Computed values

formula & symmetry & method & result \\
\hline
YCd$_{4}$SbS$_{3}$O & Pmmm, #47 & PBE & mean distance from S to its 4 nearest neighbours 2.649 Å \\
Hg4TeSO8 & P2 & r2SCAN+D3(BJ) & mean distance from S to its 4 nearest neighbours 1.484 Å; mean distance from Te to its 4 nearest neighbours 1.829 Å \\
magnesium cadmium mercury sulfide MgCd$_{4}$HgS$_{6}$ & Cm, #8 & r2SCAN & mean distance from S to its 4 nearest neighbours 2.536 Å \\
GeSc$_{2}$SeS$_{3}$ & Imm2, #44 & PBE & mean distance from S to its 4 nearest neighbours 2.665 Å \\
Cd$_{10}$Se$_{8}$TeS & C222, #21 & PBE & mean distance from S to its 4 nearest neighbours 2.592 Å \\
Hg$_{3}$ZnSe$_{2}$S$_{2}$ & Pm, #6 & PBEsol & mean distance from S to its 4 nearest neighbours 2.523 Å \\
Na$_{4}$CrSO$_{8}$ & Amm2, #38 & PBEsol & mean distance from S to its 4 nearest neighbours 1.490 Å \\
CdZn$_{5}$TeS$_{2}$Se$_{3}$ & Cm, #8 & LDA & mean distance from S to its 4 nearest neighbours 2.348 Å; mean distance from Te to its 4 nearest neighbours 2.560 Å \\
Hg2Cd10SeSTe10 & P1 & PBEsol & mean distance from S to its 4 nearest neighbours 2.583 Å \\
CdZn$_{3}$Se$_{2}$STe & Cmm2, #35 & PBE & mean distance from S to its 4 nearest neighbours 2.444 Å \\
cadmium mercury sulfide Cd$_{3}$HgS$_{4}$ & Pm, #6 & PBE & mean distance from S to its 4 nearest neighbours 2.572 Å \\
In$_{2}$Al$_{2}$Se$_{5}$S & C2, #5 & PBEsol & mean distance from S to its 4 nearest neighbours 2.538 Å; mean distance from Se to its 4 nearest neighbours 2.653 Å \\
Sc$_{4}$O$_{3}$SeS$_{2}$ & C2, #5 & PBE & mean distance from S to its 4 nearest neighbours 2.564 Å; mean distance from Se to its 4 nearest neighbours 2.653 Å \\
MgCd$_{2}$TeS$_{2}$ & Cc, #9 & r2SCAN & mean distance from S to its 4 nearest neighbours 2.531 Å; mean distance from Te to its 4 nearest neighbours 2.797 Å \\
Zn2Cd4SeSTe4 & C2 & LDA & mean distance from S to its 4 nearest neighbours 2.453 Å; mean distance from Se to its 4 nearest neighbours 2.566 Å \\
Hg2Zn2SeSTe2 & Pm, #6 & PBE & mean distance from S to its 4 nearest neighbours 2.513 Å; mean distance from Se to its 4 nearest neighbours 2.612 Å \\